[DFT-r2SCAN] a-InGaZnO₄ (cooling rate 3 K/ps), In atom (neighbours O at 2.04, 2.11, 2.18, 2.21 and 2.23 Å; nearest metal Zn at 3.03 Å; 4.99 Å from the defect) at an O vacancy (charge +1; the missing O was bonded to 3 In; nearest metals In at 2.1 Å, In at 2.2 Å, In at 2.3 Å, Zn at 2.9 Å and Ga at 3.4 Å) (remark: not checked against measurements; a learned potential made the glass; this method's Ga and In couplings were 30 to 70% too small in two measured radicals; the isotropic part lacks core polarization; this form is never the stable one in HSE06): ¹¹⁵In hyperfine tensor average (Axx + Ayy + Azz)/3 = 264 MHz, smallest-magnitude principal value of the ¹¹⁵In hyperfine tensor = 257 MHz, ¹¹⁵In A-tensor principal value (middle by absolute value) = 258 MHz, ¹¹⁵In A-tensor principal value (largest by absolute value) = 276 MHz